Calculated properties

* C_Si + H near the SiO2/4H-SiC interface on the (11-20) face, 2.3 Å into the 4H-SiC from interface 1: HSE06 (remark: one site in one model; not checked against measurements) binding energy Eb referenced to an isolated H atom, positive for a bound state, with the defect charge unchanged at 0 1.89 eV, E_bind(H) (isolated-atom reference, exothermic positive, EF at midgap of 4H-SiC) 1.89 eV, energy gain on capture of a neutral H atom from vacuum (Fermi level at the 4H-SiC conduction-band minimum, positive if exothermic) 2.32 eV
* an N vacancy with added H near the interface of SiO2 on the polar faces of GaN, 5.9 Å into the GaN from interface 2, the N face, (000-1), of GaN against SiO2: HISS (remark: one site in one model; an unsure charge correction; the passivant doesn't stay bonded at the defect; its depth differs with its charge; not checked against measurements) binding energy Eb referenced to an isolated H atom, positive for a bound state, with the defect charge unchanged at +3 2.47 eV, energy released on binding a free H atom when EF lies at the top of the GaN valence band 3.59 eV
* N_O + H near the interface of amorphous HfO2 on amorphous InGa3Zn2O8, d_int = 2.3 Å (in a-InGa3Zn2O8, from interface #1): HISS (remark: one site in one model; includes a wider rearrangement of the stack; not checked against measurements) binding energy Eb referenced to an isolated H atom, positive for a bound state, with the defect charge unchanged at +2 3.53 eV, binding energy Eb referenced to an isolated H atom, positive for a bound state, with the defect charge unchanged at +1 3.40 eV, binding energy Eb referenced to an isolated H atom, positive for a bound state, with the defect charge unchanged at 0 4.77 eV, H binding energy with EF at the conduction band edge of a-InGa3Zn2O8 (free-atom reference, positive = bound) 4.45 eV
* Ge on Ga's site with added H near the interface of Al2O3 on GaN(0001), in the GaN, 3.5 Å away from interface 1 with Al2O3, gallium face (0001): HSE06 (remark: one site in one model; the passivant doesn't stay bonded at the defect; its depth differs with its charge; not checked against measurements) energy released on binding a free H atom when EF lies at the top of the GaN valence band 4.04 eV, E_bind(H) (isolated-atom reference, exothermic positive, EF at midgap of GaN) 2.43 eV
* an N vacancy with added H near the interface of Si3N4 on Si(001), 2.1 Å into the amorphous Si3N4 from interface 1: HSE06 (remark: one site in one model; a lower state of another sort isn't counted; includes a wider rearrangement of the stack; the defect moves or rebonds away from this site; not checked against measurements) binding energy relative to an isolated H atom with the Fermi level at the Si valence band maximum (positive = bound) 4.48 eV, hydrogen binding energy referenced to the free atom for a Fermi level in the middle of the silicon band gap (positive when bound) 5.04 eV
* substitutional N on the O site plus added H near the a-SiO2/a-InGaZnO4 heterointerface (interface model 2), d_int = 6.4 Å (in a-InGaZnO4, from interface #1): HISS (remark: one site in one model; includes a wider rearrangement of the stack; an unsure charge correction; its depth differs with its charge; not checked against measurements) binding energy Eb referenced to an isolated H atom, positive for a bound state, with the defect charge unchanged at +5 4.46 eV, dissociation energy for release of a free H atom, EF = E_VBM of a-InGaZnO4 5.67 eV, dissociation energy for release of a free H atom, EF at midgap of a-InGaZnO4 3.95 eV
* O vacancy plus H close to the interface between orthorhombic-phase Hf0.5Zr0.5O2(100) and amorphous SiO2, at a depth of 0.3 Å in orthorhombic Hf0.5Zr0.5O2, measured from interface 2: r²SCAN (remark: one site in one model; the defect moves or rebonds away from this site; the passivant doesn't stay bonded at the defect; a nearby site is lower; a lower state of another sort isn't counted; includes a wider rearrangement of the stack; its depth differs with its charge; not checked against measurements) binding energy (positive if bound) relative to a free H atom (Fermi level at the VBM of orthorhombic Hf0.5Zr0.5O2) 3.92 eV
* an O dangling bond (backed by two Al) with added H near the interface of amorphous Al2O3 on monolayer MoS2, 1.3 Å into the amorphous Al2O3 from interface 1: r2SCAN+rVV10 (remark: one site in one model; a lower structure may be missing; not checked against measurements) binding energy Eb referenced to an isolated H atom, positive for a bound state, with the defect charge unchanged at 0 4.94 eV